Calculated properties

compound  functional  remark  result  expt.
RuSi (100)/PbBr$_{2}$ (100) heterojunction  r2SCAN+rVV10 with HSE06 band edges  -  VBM of RuSi relative to PbBr$_{2}$ 2.60 eV  -
InP (100)/ZnSnAs$_{2}$ (100) heterojunction, fit 2  HSE06  not checked against measurements  VBM of InP relative to ZnSnAs$_{2}$ -0.55 eV; CBM of InP relative to ZnSnAs$_{2}$ 0.18 eV  -
FeP$_{2}$ (010)/AlAsO$_{4}$ (01$\bar{1}$2) heterojunction  r2SCAN+rVV10 with HSE06 band edges  -  VBM of FeP$_{2}$ relative to AlAsO$_{4}$ 2.95 eV; CBM of FeP$_{2}$ relative to AlAsO$_{4}$ -1.67 eV  -
CdSnAs$_{2}$ (100)/AlInAs$_{2}$ (001) [zincblende (100)] heterojunction, fit 4  r2SCAN+rVV10 with dielectric-dependent hybrid r2SCAN band edges  not checked against measurements  VBM of CdSnAs$_{2}$ relative to AlInAs$_{2}$ 0.30 eV; CBM of CdSnAs$_{2}$ relative to AlInAs$_{2}$ -1.10 eV  -
Pb$_{2}$ZrTiO$_{6}$ (110) [perovskite (100)]/ZnAl$_{2}$O$_{4}$ (100) heterojunction  r2SCAN+rVV10 with HSE06 band edges  -  VBM of Pb$_{2}$ZrTiO$_{6}$ relative to ZnAl$_{2}$O$_{4}$ 0.80 eV  -
InSb (110)/MgB$_{7}$ (011) heterojunction  r2SCAN+rVV10 with HSE06 band edges  -  VBM of InSb relative to MgB$_{7}$ 0.53 eV; CBM of InSb relative to MgB$_{7}$ -1.54 eV  -
WSe$_{2}$ (0001)/TiS$_{2}$ (0001) heterojunction  r2SCAN+rVV10 with HSE06 band edges  -  VBM of WSe$_{2}$ relative to TiS$_{2}$ -0.05 eV; CBM of WSe$_{2}$ relative to TiS$_{2}$ 0.75 eV  -
GeAsSe (001)/KBr (100) heterojunction  r2SCAN+rVV10 with HSE06 band edges  -  VBM of GeAsSe relative to KBr 0.73 eV; CBM of GeAsSe relative to KBr -2.51 eV  -
AlGaN$_{2}$ (100) [wurtzite (11-20)]/rhombohedral Ga$_{2}$O$_{3}$ (01$\bar{1}$2) heterojunction  r2SCAN+rVV10 with HSE06 band edges  -  VBM of AlGaN$_{2}$ relative to Ga$_{2}$O$_{3}$ 1.35 eV; CBM of AlGaN$_{2}$ relative to Ga$_{2}$O$_{3}$ 1.11 eV  -
Si (111)/Ge (111) heterojunction  HSE06  not checked against measurements  VBM of Si relative to Ge -0.90 eV; CBM of Si relative to Ge -0.49 eV  the interface of Ge with Si: conduction band offset 0.16 eV (Si's edge is the higher, average over several interfaces, amorphous or crystalline overlayers, photoemission); the interface of Si with Ge: valence band offset 0.83 eV (in size, film, Ge pseudomorphically strained on Si, X-ray photoelectron spectroscopy)
ZnSnSb$_{2}$ (110)/MgTi$_{2}$O$_{5}$ (001) heterojunction  r2SCAN+rVV10 with HSE06 band edges  -  VBM of ZnSnSb$_{2}$ relative to MgTi$_{2}$O$_{5}$ 3.04 eV; CBM of ZnSnSb$_{2}$ relative to MgTi$_{2}$O$_{5}$ -1.05 eV  -
polar orthorhombic ZrO$_{2}$ (110)/Ca$_{2}$Si (011) heterojunction  r2SCAN+rVV10 with HSE06 band edges  -  VBM of ZrO$_{2}$ relative to Ca$_{2}$Si -5.06 eV; CBM of ZrO$_{2}$ relative to Ca$_{2}$Si -0.24 eV  -
P-3m1 SrZn2As2(0001) on P63/mmc MnTe(0001)  r2SCAN+rVV10 with HSE06 band edges  -  VBM of SrZn$_{2}$As$_{2}$ relative to MnTe 0.72 eV; CBM of SrZn$_{2}$As$_{2}$ relative to MnTe 0.75 eV  -
BaSe (100)/Li$_{2}$CeN$_{2}$ (10$\bar{1}$1) heterojunction  r2SCAN+rVV10 with HSE06 band edges  -  VBM of BaSe relative to Li$_{2}$CeN$_{2}$ -0.77 eV; CBM of BaSe relative to Li$_{2}$CeN$_{2}$ -0.79 eV  -
Ca$_{2}$Nb$_{2}$O$_{7}$ (110)/polar orthorhombic ZrO$_{2}$ (110) heterojunction  r2SCAN+rVV10 with HSE06 band edges  -  VBM of Ca$_{2}$Nb$_{2}$O$_{7}$ relative to ZrO$_{2}$ 0.95 eV; CBM of Ca$_{2}$Nb$_{2}$O$_{7}$ relative to ZrO$_{2}$ -1.62 eV  -
GaP (110)/AlSb (110) heterojunction  r2SCAN+rVV10 with HSE06 band edges  -  VBM of GaP relative to AlSb -0.50 eV; CBM of GaP relative to AlSb 0.16 eV  -
Cm ScAl3N4(010) [wurtzite (11-20)] on C2/c BiO2(100)  r2SCAN+rVV10 with HSE06 band edges  -  VBM of ScAl$_{3}$N$_{4}$ relative to BiO$_{2}$ 0.40 eV; CBM of ScAl$_{3}$N$_{4}$ relative to BiO$_{2}$ 3.13 eV  -
Sr$_{2}$ZnN$_{2}$ (001)/Si (100) heterojunction  r2SCAN+rVV10 with HSE06 band edges  -  VBM of Sr$_{2}$ZnN$_{2}$ relative to Si -0.14 eV; CBM of Sr$_{2}$ZnN$_{2}$ relative to Si 0.36 eV  -
P63/mmc BaAgP(0001) on R-3c Ga2O3(0001)  r2SCAN+rVV10 with HSE06 band edges  -  VBM of BaAgP relative to Ga$_{2}$O$_{3}$ 4.32 eV; CBM of BaAgP relative to Ga$_{2}$O$_{3}$ 0.42 eV  -
MgSe (100)/SrBi$_{2}$Ta$_{2}$O$_{9}$ (100) heterojunction  r2SCAN+rVV10 with HSE06 band edges  -  VBM of MgSe relative to SrBi$_{2}$Ta$_{2}$O$_{9}$ 1.85 eV; CBM of MgSe relative to SrBi$_{2}$Ta$_{2}$O$_{9}$ 0.65 eV  -
trigonal SiO$_{2}$ (10$\bar{1}$0)/Bi$_{2}$MoO$_{6}$ (120) heterojunction  r2SCAN+rVV10 with HSE06 band edges  -  VBM of SiO$_{2}$ relative to Bi$_{2}$MoO$_{6}$ -1.16 eV; CBM of SiO$_{2}$ relative to Bi$_{2}$MoO$_{6}$ 3.66 eV  -
Aea2 Si2CN4(100) on Pnnm FeP2(010)  r2SCAN+rVV10 with HSE06 band edges  -  VBM of Si$_{2}$CN$_{4}$ relative to FeP$_{2}$ -0.51 eV; CBM of Si$_{2}$CN$_{4}$ relative to FeP$_{2}$ 3.64 eV  -
P63/mmc MoSe2(0001) on F-43m CdS(110)  r2SCAN+rVV10 with HSE06 band edges  -  VBM of MoSe$_{2}$ relative to CdS 1.02 eV; CBM of MoSe$_{2}$ relative to CdS 0.31 eV  -
Ba$_{2}$NF (10$\bar{1}$4)/Mg$_{2}$NF (001) heterojunction  r2SCAN+rVV10 with HSE06 band edges  -  VBM of Ba$_{2}$NF relative to Mg$_{2}$NF 0.73 eV; CBM of Ba$_{2}$NF relative to Mg$_{2}$NF -1.11 eV  -